- AgCuCdSiTe$_{4}$ (I$\bar{4}$): mBEEF mean atomic volume 29.5 Å³ per atom
- CoPtGe (F$\bar{4}$3m): HSE (remark: doubtful: a missing or small moment may come from starting with too little spin, or none) lowest optical-branch frequency at the BZ center (negative for an imaginary mode) 217.8 cm⁻¹
- ZrMo (P4/nmm): r²SCAN ρλ along the c-axis 13.61 10⁻¹⁶ Ω m²
- V$_{2}$Pt$_{3}$Zn (P4/mmm), +1.5% uniaxial strain parallel to [001]: HSE mean atomic volume 14.1 Å³ per atom
- Rb2ScCl5 (P4/mmm): SCAN+rVV10 mean atomic volume 31.2 Å³ per atom
- Sb$_{4}$Se$_{4}$TeS (P2/m), biaxially strained by -1.5% in the (001) plane: r²SCAN+D3(BJ) mean atomic volume 27.1 Å³ per atom
- ordered TiSi$_{0.5}$Ge$_{1.5}$ (P3m1), in the Sn$_{2}$SiGe$_{3}$ lattice: HSE theoretical minimum direct energy gap 1.002 eV
- CuIn$_{2}$SnBi (P3m1), in the AuIn$_{2}$SnBi lattice: HSE lowest optical-branch frequency at the BZ center (negative for an imaginary mode) 31.36 cm⁻¹
- Hf$_{2}$N$_{2}$S (Immm): r²SCAN lowest optical-branch frequency at the BZ center (negative for an imaginary mode) 103.7 cm⁻¹
- Rb$_{2}$Na$_{2}$HfS$_{4}$ (C222): r²SCAN theoretical minimum direct energy gap 3.527 eV
- ordered Ba$_{0.5}$Ca$_{0.5}$As$_{6}$ (Pm): TPSS (remark: doubtful: it includes the strain energy of another functional's geometry) E$_{form}$ -0.21 eV per atom
- Sr$_{2}$TlTaO$_{6}$ (Fm$\bar{3}$m): GGA-PBEsol E$_{form}$ -2.42 eV per atom